InAu4Sc5(101) (No. 123), 9.9 Å slab / LDA / workfunction 3.94 eV
Ta2LaN4 (No. 63), Lu dopant on a La site (Lu_La), 1 out of 6 / HISS / mean density of states in a window of roughly ±0.4 eV centred on EF 0.120 states/eV per atom
ordered PbSe0.375Te0.25S0.375 (No. 10) / HSE12 / theoretical electronic band gap 0.79 eV
Rb2CN2 (No. 12), neutral Rb self-interstitial (Rb_i), 35-atom supercell / revTPSS / total spin moment per cell 1 μB / highest spin magnetic moment among all atomic sites 0.031 μB
TiSc4O4Se4(100) (No. 12), 6.6 Å slab / PBEsol / surface energy per unit area 0.90 J m-2
SnAuAgSrS4 (No. 5) / AM05 / conduction-band effective mass 0.39 m0
L21 AlNi2Ta(110), 6.3 Å slab / r²SCAN / mean NN distance 2.490 angstrom / slab thickness between the outermost nuclei 4.201 angstrom / shortest interatomic contact 2.442 angstrom
TiNb5C2N4 (P1), O substituting for C (next to 6 Nb), 1 in 8 / MACE-MPA-0 (machine-learned potential) / energy of substitution -1.95 eV
SnY2Te4(001) (No. 12), 20.3 Å slab / r²SCAN / mean NN distance 2.977 angstrom / slab thickness between the outermost nuclei 20.05 angstrom / shortest interatomic contact 2.854 angstrom
NbZr3S8 (No. 166), two-dimensional structure, 1L / r²SCAN / workfunction 5.46 eV
Hg3S2F2 (No. 199), neutral F self-interstitial (F_i), 28-atom supercell / TM / theoretical maximum gap around the Fermi energy 0.837 eV / theoretical gap between the highest occupied and lowest unoccupied levels 0.837 eV
stannite-type SnCoCu2Se4, Pb dopant on a Cu site (Pb_Cu), 1 out of 8 / r²SCAN (remark: doubtful) / total spin moment per cell 0.000 μB / highest spin magnetic moment among all atomic sites 2.277 μB
AlLi2BS4 (No. 82), Ge dopant on a B site (Ge_B), 1 out of 8 / AM05 / theoretical maximum gap around the Fermi energy 2.133 eV / theoretical gap between the highest occupied and lowest unoccupied levels 0.202 eV
CoTi (No. 62) / TASK / mean density of states in a window of roughly ±0.2 eV centred on EF 0.789 states/eV per atom
CoPdPt2Cu10 (Pm) / OFR2 (remark: doubtful: it includes the strain energy of another functional's geometry) / mixing energy relative to CoPtCu5 and PdPtCu5 in the R3m structure 4.447 meV/atom
In4Sb2Te9 (No. 12) / r²SCAN+D3(BJ) / density 6.407 g cm⁻³ / mean NN distance 2.932 angstrom / a 7.337 angstrom / b 12.71 angstrom / c-axis length 10.29 angstrom / angle β between the conventional lattice vectors a and c 90.11 deg